[DFT (r2SCAN)] a-InGaZnO (In:Ga:Zn = 2:3:1), O atom (of a hydroxyl; neighbours Ga at 2.05 Å (which has 6 O), Ga at 2.12 Å (5 O), In at 2.25 Å (5 O); H at 0.972 Å; 0.97 Å from the defect) at an O vacancy holding two H (charge +2; as one H on metal and a hydroxyl; the missing O was bonded to 2 In and 2 Ga; nearest metals Ga at 1.9 Å, Ga at 2.4 Å, In at 2.5 Å, In at 3.0 Å and In at 3.4 Å) (remark: not checked against measurements; a learned potential made the glass; without the cell's charged background, about 0.2 eV higher per unit of positive charge; with the core hole its sign may differ): initial-state O 1s core-level binding energy shift relative to the O average in the defect-free film = 0.95 eV, O 1s binding energy shift in the initial-state approximation, relative to the same atom without the defect = 1.58 eV
[DFT (r2SCAN)] amorphous In-Zn mixed oxide with a molar In-to-Zn ratio of 2:1, O atom (bonded to 3 In; 1.83 Å from the defect) at an O vacancy holding two H (charge +2; as one H on metal and a hydroxyl; the missing O was bonded to 4 In; nearest metals In at 1.9 Å, In at 2.0 Å, In at 2.4 Å, In at 2.6 Å and In at 3.3 Å) (remark: not checked against measurements; a learned potential made the glass; includes a lasting rearrangement of the glass; without the cell's charged background, about 0.2 eV higher per unit of positive charge; with the core hole its sign may differ): initial-state O 1s core-level binding energy shift relative to the O average in the defect-free film = 0.34 eV, O 1s binding energy shift in the initial-state approximation, relative to the same atom without the defect = 0.25 eV
[DFT (r2SCAN)] amorphous In-Ga-Zn oxide (In:Ga:Zn = 3:1:1), O atom (bonded to 2 In and 2 Zn; 2.75 Å from the defect) at interstitial H (charge +1; as a hydroxyl; nearest metals In at 2.5 Å, Ga at 2.6 Å, In at 2.7 Å, In at 2.7 Å and In at 2.7 Å) (remark: not checked against measurements; a learned potential made the glass; without the cell's charged background, about 0.2 eV higher per unit of positive charge; with the core hole its sign may differ): initial-state O 1s core-level binding energy shift relative to the O average in the defect-free film = -0.73 eV, O 1s binding energy shift in the initial-state approximation, relative to the same atom without the defect = 0.16 eV
[DFT (r2SCAN)] amorphous In-Ga oxide (In:Ga = 1:5), O atom (bonded to 3 Ga; 1.57 Å from the defect) at interstitial H (charge +1; as a hydroxyl; nearest metals Ga at 2.4 Å, Ga at 2.5 Å, Ga at 2.6 Å, In at 2.8 Å and Ga at 2.8 Å) (remark: not checked against measurements; a learned potential made the glass; without the cell's charged background, about 0.2 eV higher per unit of positive charge; with the core hole its sign may differ): initial-state O 1s core-level binding energy shift relative to the O average in the defect-free film = 0.91 eV, O 1s binding energy shift in the initial-state approximation, relative to the same atom without the defect = 0.63 eV
[DFT (r2SCAN)] a-InGaZnO (In:Ga:Zn = 2:1:3), O atom (bonded to 2 In, 1 Ga and 1 Zn; 3.42 Å from the defect) at an O vacancy (charge +2; the missing O was bonded to 3 In and 1 Zn; nearest metals Zn at 2.1 Å, In at 2.2 Å, In at 2.4 Å, In at 2.6 Å and In at 3.5 Å) (remark: not checked against measurements; a learned potential made the glass; includes a lasting rearrangement of the glass; without the cell's charged background, about 0.2 eV higher per unit of positive charge; with the core hole its sign may differ): initial-state O 1s core-level binding energy shift relative to the O average in the defect-free film = 0.76 eV, O 1s binding energy shift in the initial-state approximation, relative to the same atom without the defect = 0.07 eV
[DFT (r2SCAN)] a-InGaZnO (In:Ga:Zn = 3:2:1), O atom (bonded to 2 In, 1 Ga and 1 Zn; 2.62 Å from the defect) at an O vacancy (charge 0; the missing O was bonded to 1 In, 1 Ga and 1 Zn; nearest metals Zn at 1.5 Å, Ga at 1.7 Å, In at 2.5 Å, In at 3.1 Å and Ga at 3.4 Å) (remark: not checked against measurements; a learned potential made the glass; with the core hole its sign may differ): initial-state O 1s core-level binding energy shift relative to the O average in the defect-free film = 0.72 eV, O 1s binding energy shift in the initial-state approximation, relative to the same atom without the defect = 0.04 eV
[DFT (r2SCAN)] amorphous Ga-Zn mixed oxide with a molar Ga-to-Zn ratio of 1:1, O atom (bonded to 2 Ga and 1 Zn; 4.00 Å from the defect) at an O vacancy holding one H (charge +1; as H on metal; the missing O was bonded to 1 Ga and 3 Zn; nearest metals Zn at 2.0 Å, Zn at 2.0 Å, Ga at 2.1 Å, Zn at 2.1 Å and Ga at 3.2 Å) (remark: not checked against measurements; a learned potential made the glass; without the cell's charged background, about 0.2 eV higher per unit of positive charge; with the core hole its sign may differ): initial-state O 1s core-level binding energy shift relative to the O average in the defect-free film = -0.16 eV, O 1s binding energy shift in the initial-state approximation, relative to the same atom without the defect = -0.08 eV
[DFT (r2SCAN)] amorphous Ga-Zn mixed oxide with a molar Ga-to-Zn ratio of 5:1, O atom (bonded to 3 Ga; 3.10 Å from the defect) at interstitial H (charge +1; as a hydroxyl; nearest metals Ga at 2.5 Å, Ga at 2.6 Å, Ga at 3.1 Å, Ga at 3.4 Å and Ga at 3.5 Å) (remark: not checked against measurements; a learned potential made the glass; without the cell's charged background, about 0.2 eV higher per unit of positive charge; with the core hole its sign may differ): initial-state O 1s core-level binding energy shift relative to the O average in the defect-free film = 0.34 eV, O 1s binding energy shift in the initial-state approximation, relative to the same atom without the defect = 0.10 eV
[DFT (r2SCAN)] amorphous In-Ga-Zn oxide (In:Ga:Zn = 1:1:2), O atom (bonded to 1 In and 2 Zn; 3.21 Å from the defect) at interstitial H (charge +1; as a hydroxyl; nearest metals Ga at 2.5 Å, Zn at 2.6 Å, Ga at 2.7 Å, In at 2.7 Å and In at 2.8 Å) (remark: not checked against measurements; a learned potential made the glass; includes a lasting rearrangement of the glass; without the cell's charged background, about 0.2 eV higher per unit of positive charge; with the core hole its sign may differ): initial-state O 1s core-level binding energy shift relative to the O average in the defect-free film = -0.23 eV, O 1s binding energy shift in the initial-state approximation, relative to the same atom without the defect = 0.33 eV
[DFT (r2SCAN)] amorphous In-Ga oxide (In:Ga = 2:1), O atom (bonded to 2 In and 1 Ga; 2.84 Å from the defect) at an O vacancy holding two H (charge +2; as one H on metal and a hydroxyl; the missing O was bonded to 1 In and 2 Ga; nearest metals Ga at 1.8 Å, Ga at 2.0 Å, In at 2.6 Å, In at 3.3 Å and In at 3.3 Å) (remark: not checked against measurements; a learned potential made the glass; includes a lasting rearrangement of the glass; without the cell's charged background, about 0.2 eV higher per unit of positive charge; with the core hole its sign may differ): initial-state O 1s core-level binding energy shift relative to the O average in the defect-free film = -0.13 eV, O 1s binding energy shift in the initial-state approximation, relative to the same atom without the defect = 0.15 eV
[DFT (r2SCAN)] amorphous In-Ga mixed oxide with a molar In-to-Ga ratio of 3:1, O atom (bonded to 3 In and 1 Ga; 3.37 Å from the defect) at an O vacancy holding one H (charge +1; as H on metal; the missing O was bonded to 3 In and 1 Ga; nearest metals Ga at 1.8 Å, In at 2.2 Å, In at 2.3 Å, In at 2.8 Å and Ga at 3.4 Å) (remark: not checked against measurements; a learned potential made the glass; without the cell's charged background, about 0.2 eV higher per unit of positive charge; with the core hole its sign may differ): initial-state O 1s core-level binding energy shift relative to the O average in the defect-free film = 0.26 eV, O 1s binding energy shift in the initial-state approximation, relative to the same atom without the defect = 0.12 eV
[DFT (r2SCAN)] InGaZnO4 (amorphous, low density, 5.24 g/cm³), O atom (bonded to 2 In and 2 Ga; 3.74 Å from the defect) at an O vacancy with one H 2.4 Å away (charge -1; as H on metal; the missing O was bonded to 1 Ga and 2 Zn; the metals nearest to the vacant site are Zn at 1.5 Å, Ga at 1.6 Å, Zn at 1.6 Å, Zn at 3.5 Å and Ga at 3.6 Å) (remark: not checked against measurements; a learned potential made the glass; metals trap two of the electrons, and in HSE06 such forms are almost never as stable as charge +1; without the cell's charged background, about 0.2 eV higher per unit of positive charge; with the core hole its sign may differ): initial-state O 1s core-level binding energy shift relative to the O average in the defect-free film = 0.16 eV, O 1s binding energy shift in the initial-state approximation, relative to the same atom without the defect = -0.04 eV
[DFT (r2SCAN)] amorphous In-Ga mixed oxide with a molar In-to-Ga ratio of 1:2, O atom (bonded to 1 In and 2 Ga; 2.83 Å from the defect) at interstitial H (charge +1; as a hydroxyl; nearest metals Ga at 2.4 Å, In at 2.6 Å, In at 2.7 Å, In at 2.9 Å and Ga at 3.1 Å) (remark: not checked against measurements; a learned potential made the glass; without the cell's charged background, about 0.2 eV higher per unit of positive charge; with the core hole its sign may differ): initial-state O 1s core-level binding energy shift relative to the O average in the defect-free film = -0.32 eV, O 1s binding energy shift in the initial-state approximation, relative to the same atom without the defect = -0.25 eV
[DFT (r2SCAN)] amorphous Ga2O3, O atom (of a hydroxyl; neighbours Ga at 1.91 Å (which has 4 O), Ga at 2.05 Å (6 O), Ga at 2.30 Å (6 O); H at 0.976 Å; 0.98 Å from the defect) at interstitial H (charge +1; as a hydroxyl; nearest metals Ga at 2.3 Å, Ga at 2.4 Å, Ga at 2.7 Å, Ga at 2.7 Å and Ga at 3.0 Å) (remark: not checked against measurements; a learned potential made the glass; without the cell's charged background, about 0.2 eV higher per unit of positive charge; with the core hole its sign may differ): initial-state O 1s core-level binding energy shift relative to the O average in the defect-free film = 1.14 eV, O 1s binding energy shift in the initial-state approximation, relative to the same atom without the defect = 1.76 eV
[DFT (r2SCAN)] amorphous Ga-Zn mixed oxide with a molar Ga-to-Zn ratio of 1:2, O atom (bonded to 1 Ga and 3 Zn; 3.19 Å from the defect) at an O vacancy (charge 0; the missing O was bonded to 4 Zn; nearest metals Zn at 1.7 Å, Zn at 1.8 Å, Zn at 2.0 Å, Zn at 3.1 Å and Zn at 3.3 Å) (remark: not checked against measurements; a learned potential made the glass; with the core hole its sign may differ): initial-state O 1s core-level binding energy shift relative to the O average in the defect-free film = 0.23 eV, O 1s binding energy shift in the initial-state approximation, relative to the same atom without the defect = -0.19 eV
[DFT (r2SCAN)] a-InGaZnO (In:Ga:Zn = 1:3:6), O atom (bonded to 1 In, 1 Ga and 1 Zn; 2.86 Å from the defect) at an O vacancy with one H 3.6 Å away (charge -1; as H on metal; the missing O was bonded to 4 Zn; the metals nearest to the vacant site are Zn at 1.6 Å, In at 1.6 Å, Zn at 1.9 Å, Zn at 3.3 Å and Zn at 3.5 Å) (remark: not checked against measurements; a learned potential made the glass; metals trap two of the electrons, and in HSE06 such forms are almost never as stable as charge +1; without the cell's charged background, about 0.2 eV higher per unit of positive charge; with the core hole its sign may differ): initial-state O 1s core-level binding energy shift relative to the O average in the defect-free film = -0.24 eV, O 1s binding energy shift in the initial-state approximation, relative to the same atom without the defect = 0.11 eV
[DFT (r2SCAN)] amorphous Ga-Zn mixed oxide with a molar Ga-to-Zn ratio of 2:1, O atom (bonded to 2 Ga and 1 Zn; 3.38 Å from the defect) at interstitial H (charge -1; as a hydroxyl; nearest metals Ga at 2.5 Å, Ga at 2.5 Å, Ga at 2.6 Å, Ga at 3.0 Å and Ga at 3.1 Å) (remark: not checked against measurements; a learned potential made the glass; metals trap two of the electrons; includes a lasting rearrangement of the glass; without the cell's charged background, about 0.2 eV higher per unit of positive charge; with the core hole its sign may differ): initial-state O 1s core-level binding energy shift relative to the O average in the defect-free film = -0.19 eV, O 1s binding energy shift in the initial-state approximation, relative to the same atom without the defect = -0.55 eV
[DFT (r2SCAN)] a-InGaZnO (In:Ga:Zn = 2:1:2), O atom (bonded to 1 In, 2 Ga and 1 Zn; 3.92 Å from the defect) at interstitial H (charge +1; as a hydroxyl; nearest metals Zn at 2.5 Å, Zn at 2.6 Å, In at 2.8 Å, In at 2.8 Å and In at 3.2 Å) (remark: not checked against measurements; a learned potential made the glass; includes a lasting rearrangement of the glass; without the cell's charged background, about 0.2 eV higher per unit of positive charge; with the core hole its sign may differ): initial-state O 1s core-level binding energy shift relative to the O average in the defect-free film = 1.03 eV, O 1s binding energy shift in the initial-state approximation, relative to the same atom without the defect = -0.12 eV
[DFT (r2SCAN)] a-InGaZnO (In:Ga:Zn = 4:1:1), O atom (bonded to 3 In and 1 Ga; 3.32 Å from the defect) at an O vacancy (charge 0; the missing O was bonded to 3 In; nearest metals In at 1.5 Å, In at 2.3 Å, In at 2.8 Å, In at 3.8 Å and In at 3.9 Å) (remark: not checked against measurements; a learned potential made the glass; includes a lasting rearrangement of the glass; with the core hole its sign may differ): initial-state O 1s core-level binding energy shift relative to the O average in the defect-free film = 0.08 eV, O 1s binding energy shift in the initial-state approximation, relative to the same atom without the defect = -0.17 eV
[DFT (r2SCAN)] a-InGaZnO (In:Ga:Zn = 1:4:1), O atom (bonded to 1 In, 1 Ga and 1 Zn; 3.18 Å from the defect) at an O vacancy (charge 0; the missing O was bonded to 1 In, 1 Ga and 1 Zn; nearest metals Ga at 1.5 Å, In at 1.6 Å, Zn at 2.2 Å, Ga at 3.3 Å and Ga at 3.6 Å) (remark: not checked against measurements; a learned potential made the glass; with the core hole its sign may differ): initial-state O 1s core-level binding energy shift relative to the O average in the defect-free film = -0.04 eV, O 1s binding energy shift in the initial-state approximation, relative to the same atom without the defect = 0.11 eV
[DFT (r2SCAN)] amorphous In-Zn mixed oxide with a molar In-to-Zn ratio of 1:5, O atom (bonded to 2 In and 2 Zn; 3.24 Å from the defect) at an O vacancy with one H 2.6 Å away (charge +1; as H on metal; the missing O was bonded to 1 In and 3 Zn; the metals nearest to the vacant site are Zn at 2.4 Å, Zn at 2.6 Å, Zn at 2.7 Å, In at 2.9 Å and Zn at 3.1 Å) (remark: not checked against measurements; a learned potential made the glass; includes a lasting rearrangement of the glass; without the cell's charged background, about 0.2 eV higher per unit of positive charge; with the core hole its sign may differ): initial-state O 1s core-level binding energy shift relative to the O average in the defect-free film = 0.43 eV, O 1s binding energy shift in the initial-state approximation, relative to the same atom without the defect = 0.14 eV
[DFT (r2SCAN)] amorphous In-Ga mixed oxide with a molar In-to-Ga ratio of 1:1, O atom (bonded to 3 In and 1 Ga; to 2 In and 1 Ga without the defect; 3.33 Å from the defect) at an O vacancy holding one H (charge -1; as H on metal; the missing O was bonded to 2 In and 1 Ga; nearest metals Ga at 1.5 Å, In at 1.8 Å, In at 2.3 Å, Ga at 3.0 Å and Ga at 3.3 Å) (remark: not checked against measurements; a learned potential made the glass; it may ionize in a larger cell; metals trap two of the electrons, and in HSE06 such forms are almost never as stable as charge +1; without the cell's charged background, about 0.2 eV higher per unit of positive charge; with the core hole its sign may differ): initial-state O 1s core-level binding energy shift relative to the O average in the defect-free film = 0.27 eV, O 1s binding energy shift in the initial-state approximation, relative to the same atom without the defect = 0.26 eV
[DFT (r2SCAN)] amorphous In-Ga-Zn oxide (In:Ga:Zn = 10:1:1), O atom (bonded to 3 In; to 3 In and 1 Ga without the defect; 2.04 Å from the defect) at an O vacancy (charge +2; the missing O was bonded to 2 In and 2 Zn; nearest metals Zn at 2.2 Å, In at 2.3 Å, In at 2.5 Å, Zn at 2.5 Å and In at 3.4 Å) (remark: not checked against measurements; a learned potential made the glass; without the cell's charged background, about 0.2 eV higher per unit of positive charge; with the core hole its sign may differ): initial-state O 1s core-level binding energy shift relative to the O average in the defect-free film = 0.21 eV, O 1s binding energy shift in the initial-state approximation, relative to the same atom without the defect = -0.01 eV
[DFT (r2SCAN)] amorphous In-Zn mixed oxide with a molar In-to-Zn ratio of 5:1, O atom (bonded to 3 In and 1 Zn; 3.33 Å from the defect) at an O vacancy (charge +2; the missing O was bonded to 3 In; nearest metals In at 2.5 Å, In at 2.6 Å, In at 2.6 Å, In at 3.4 Å and In at 3.4 Å) (remark: not checked against measurements; a learned potential made the glass; without the cell's charged background, about 0.2 eV higher per unit of positive charge; with the core hole its sign may differ): initial-state O 1s core-level binding energy shift relative to the O average in the defect-free film = 0.28 eV, O 1s binding energy shift in the initial-state approximation, relative to the same atom without the defect = 0.14 eV